First-principles data

[r2SCAN] hafnium nitride (HfN) (Fm-3m), vacancy-assisted Y migration, replacing hafnium, with a hafnium-site vacancy as its partner: Bader charge on Y in the most stable configuration = 1.75 e, local magnetic moment on Y in the most stable configuration = 0 μB, ΔV_rel (ground state) = 1.9 Å3, d_min(Y-N) in the lowest-energy configuration = 2.34 Å
[HSE06] ferroelectric orthorhombic hafnia, O-site N, 3-coordinate O site, mean O–Hf bond length 2.10 Å, spin-only moments 1 μB (charge +4) and 0 μB (charge +3) (remark: it has rearranged away from the named sites; one charge is never the lowest (negative U)): E(+4/+3) - E_VBM = 0.93 eV, E_CBM - E(+4/+3) = 5.16 eV
[HSE06] θ-Al2O3 (C2/m), N on O's site next to a vacancy of O, charge 0, spin 1/2, on the O site with 3 Al at a mean 1.83 Å and the O site with 4 Al at a mean 1.93 Å, about Cs symmetry (remark: this charge is never the stable one): sum of Al atomic spin populations = 0.69 electrons, sum of N atomic spin populations = 0.04 electrons, sum of O atomic spin populations = 0.27 electrons
[ωB97M-V//ωB97X-D3(BJ)] reactant complex of the gas-phase protolysis WH2Cp2 + H2O2 → WH(OOH)Cp2 + H2, spin-zero state (remark: not checked against measurements): enthalpy relative to the separated reactants at 298 K = -35.0 kJ/mol
[PBEsol at r2SCAN's lattice] zinc-blende gallium phosphide, S–N defect pair (S_{P}–N_{P}), charge +1, Cs symmetry, local vibrational mode: the 2nd highest of 3: harmonic vibrational frequency (64-site supercell, single k-point) = 468 cm^-1
[r2SCAN ΔSCF] β-gallium(III) oxide (C2/m), S–N defect pair (S_{O}–N_{O}), charge +1, on the O site with 3 Ga at 1.84 to 1.94 Å, atom: N with 1 S at 1.73 Å and 3 Ga at 1.96 to 2.06 Å, part of the defect (remark: such values missed their lab check): N 1s XPS chemical shift vs. N on the O site (q = -1) = 3.37 eV, initial-state contribution to the N 1s core-level shift relative to substitutional N on the O site in charge state -1 = 3.32 eV, final-state component of the N 1s CLS (vs. N_O with q = -1) = 0.05 eV
[rev-vdW-DF2] reaction Si3H8* + Cl* → SiH3SiH2SiH2* + HCl* on Si-terminated Mo3Si(110) precovered with 8.9 Cl per nm², in-plane cell area 1.35 nm² (remark: this method missed its lab check on clean surfaces' barriers; the barrier may be too high, as the path starts above the reactants' lowest state; the layer rearranges into a higher form than its reference, and a lower one may exist; it binds differently on the clean surface): transition-state destabilisation relative to the clean surface, both energies referenced to the gas (positive = less stable) = 5.12 eV
[r2SCAN + T-matrix] bixbyite In2O3 (Ia-3), Cr on In's site, C2-symmetric In site, neutral, 3 unpaired electrons (remark: not checked against measurements; leaves out scattering by the defect's spin or reorientation): lowest phonon scattering resonance frequency (sharp or broad) from phase-shift analysis = 4.6 THz